Computed values

Calculations on one Cl2 molecule in Si₄₀O₄₀N₁₈C₁₀H₁₄ model of amorphous SiOCN with 11 at.% hydrogen (at one cell's lowest site, centred 2.9 Å from the nearest atom of the undisturbed glass, closest contact Cl to N 2.62 Å, at rest) with r2SCAN+rVV10 (remark: the glass is a bond-switching model; for the intact gas, which may also react with the glass) yield a Bader charge of the molecule of -0.11 e, a bond length in the molecule of 2.041 Å, a largest displacement of an atom of the glass of 0.08 Å and a strain energy of the glass of 0.03 eV. Calculations on one triplet O2 molecule in a-SiO₂ (at one cell's lowest site, centred 3.11 Å from the nearest atom of the undisturbed glass, closest contact O to O 3.08 Å, at rest) with r2SCAN+rVV10 (remark: a learned potential made the glass; the search can miss sites where the gas takes an electron or reacts) yield a Bader charge of the molecule of -0.01 e, a share of the free molecule's spin that stays on it of 0.99, a bond length in the molecule of 1.225 Å, a largest displacement of an atom of the glass of 0.03 Å and a strain energy of the glass of 0.00 eV. With r2SCAN+rVV10, we obtain for one CO2 molecule in organosilicate glass (SiCOH) with two methyl groups to three Si (modelled as Si27C18O45H54) (at one cell's lowest site, centred 2.53 Å from the nearest atom of the undisturbed glass, closest contact O to H 2.45 Å, at rest) (remark: the glass is a bond-switching model) a Bader charge of the molecule of -0.02 e, a longest bond length in the molecule of 1.169 Å, a largest displacement of an atom of the glass of 0.45 Å and a strain energy of the glass of 0.06 eV. Calculations on one triplet O2 molecule in amorphous Si-O-C network in which 9% of the atoms are C and none are H (model stoichiometry Si₄₂C₁₀O₆₄) (at one cell's lowest site, centred 3.04 Å from the nearest atom of the undisturbed glass, closest contact O to O 3.07 Å, at rest) with r2SCAN+rVV10 (remark: the glass is a bond-switching model; the search can miss sites where the gas takes an electron or reacts) yield a Bader charge of the molecule of -0.01 e, a share of the free molecule's spin that stays on it of 0.99, a bond length in the molecule of 1.224 Å, a largest displacement of an atom of the glass of 0.02 Å and a strain energy of the glass of 0.00 eV. Calculations on one CO2 molecule in Si₂₈B₂₄N₅₄C₈H₁₀ model of amorphous SiBCN with 8 at.% hydrogen (at one cell's lowest site, centred 3.12 Å from the nearest atom of the undisturbed glass, closest contact O to H 2.53 Å, at rest) with r2SCAN+rVV10 (remark: the glass is a bond-switching model; for the intact gas, which may also react with the glass) yield a Bader charge of the molecule of -0.04 e, a longest bond length in the molecule of 1.173 Å, a largest displacement of an atom of the glass of 0.11 Å and a strain energy of the glass of 0.01 eV. With r2SCAN+rVV10, we obtain for one H2O molecule in a-Al₂O₃ (at one cell's lowest site, centred 2.35 Å from the nearest atom of the undisturbed glass, closest contact H to O 1.59 Å, at rest) (remark: a learned potential made the glass; bonds of the glass change; for the intact gas, which may also react with the glass) a Bader charge of the molecule of -0.09 e, a longest bond length in the molecule of 1.022 Å, a largest displacement of an atom of the glass of 0.83 Å, a strain energy of the glass of 1.34 eV and a strain energy that stays once the gas is removed of 0.18 eV. With r2SCAN+rVV10, we obtain for one CH4 molecule in amorphous Si4O5N2 (at one cell's lowest site, centred 3.21 Å from the nearest atom of the undisturbed glass, closest contact H to O 2.49 Å, at rest) (remark: a learned potential made the glass) a Bader charge of the molecule of -0.01 e, a longest bond length in the molecule of 1.092 Å, a largest displacement of an atom of the glass of 0.03 Å and a strain energy of the glass of 0.01 eV. With r2SCAN+rVV10, we obtain for one H2O molecule in Si₃₀C₁₀O₅₅H₃₀ model of organosilicate glass (SiCOH) with a methyl-to-silicon ratio of 1:3 (at one cell's bottleneck, centred 1.86 Å from the nearest atom of the undisturbed glass, closest contact H to O 1.91 Å, at the transition state) (remark: the glass is a bond-switching model) a Bader charge of the molecule of -0.02 e, a longest bond length in the molecule of 0.969 Å, a largest displacement of an atom of the glass of 0.65 Å and a strain energy of the glass of 0.14 eV. With r2SCAN+rVV10, we obtain for one HF molecule in hydrogenated amorphous silicon carbonitride (SiCN:H) with 21% H (modelled as Si46N32C26H28) (at one cell's bottleneck, centred 1.75 Å from the nearest atom of the undisturbed glass, closest contact F to H 1.82 Å, at the transition state) (remark: the glass is a bond-switching model; for the intact gas, which may also react with the glass; the gas reacts beyond the saddle; one of the path's saddles is unconfirmed, so the barrier may be too low) a Bader charge of the molecule of -0.09 e, a bond length in the molecule of 0.947 Å, a largest displacement of an atom of the glass of 0.28 Å and a strain energy of the glass of 0.19 eV. With r2SCAN+rVV10, we obtain for one N2 molecule in hydrogenated silicon nitride glass (SiN:H, H atomic fraction 20%) represented by Si₄₄N₆₂H₂₆ (at one cell's lowest site, centred 2.13 Å from the nearest atom of the undisturbed glass, closest contact N to H 2.11 Å, at rest) (remark: the glass is a bond-switching model; for the intact gas, which may also react with the glass) a Bader charge of the molecule of -0.06 e, a bond length in the molecule of 1.113 Å, a largest displacement of an atom of the glass of 0.27 Å and a strain energy of the glass of 0.14 eV. Calculations on one CO molecule in amorphous hydrogenated carbon (a-C:H) containing 36 at.% hydrogen (C₉₆H₅₄ model) (at one cell's lowest site, centred 2.08 Å from the nearest atom of the undisturbed glass, closest contact C to H 2.25 Å, at rest) with r2SCAN+rVV10 (remark: the glass is a bond-switching model; for the intact gas, which may also react with the glass) yield a Bader charge of the molecule of -0.11 e, a bond length in the molecule of 1.146 Å, a largest displacement of an atom of the glass of 0.27 Å and a strain energy of the glass of 0.08 eV. With r2SCAN+rVV10, we obtain for one H2 molecule in a-AlN (at one cell's bottleneck, in a ring of 4 Al and 4 N atoms, centred 1.72 Å from the nearest atom of the undisturbed glass, closest contact H to N 1.65 Å, at the transition state) (remark: a learned potential made the glass; for the intact gas, which may also react with the glass) a Bader charge of the molecule of -0.18 e, a bond length in the molecule of 0.761 Å, a largest displacement of an atom of the glass of 0.31 Å and a strain energy of the glass of 0.71 eV.